Sr substituting for K (6-fold site) in K3GaO3 (C2/m) (1 in 12) was studied in PBEsol, where its substitution energy equals -0.23 eV.
Substitutional silver on the germanium site in germanium dioxide (I41/amd) (sublattice concentration 1/10) was studied in PBEsol, where its lattice constant a equals 3.771 Å, its lattice constant c equals 9.119 Å, its mean distance from the doped site to its 6 nearest neighbours equals 2.022 Å and its change in volume per atom equals 2.800 %.
Substitutional iodine on the selenium site in BaCd2CSe (P3m1) ((0001) biaxial strain ε∥ = -1% (ordered-cell indexing), 1 of 6 sublattice sites) was studied in HSE06, where its calculated widest gap near the Fermi level equals 0.320 eV and its calculated gap between filled and empty levels equals 0.000 eV.
a B1 magnesium oxide(110) slab (8.9 Å slab) was studied in HSE06@PBE, where its ionization potential equals 6.00 eV. Experimentally, MgO (Fm-3m) has an ionisation energy of 6.7 eV (MIES).
Within PBE+D3(BJ), a neutral selenium monovacancy (6-fold site) in Sb2SeTe2 (P1) (30-atom supercell, elemental reference states) is found to have a formation energy of 1.93 eV.
Al6N3As2P (P31m) was studied in PET-OMAD-S (machine-learned potential), where its formation energy equals -0.59 eV/atom.
Within RPBE, a cubic lithium sulfide(110) slab (10.1 Å slab) is found to have a calculated smallest direct gap of 3.954 eV.
Within SevenNet-l3i5 (machine-learned potential), Cd6TeS3Se2 (Cm) is found to have a volume of 29.0 Å³/atom.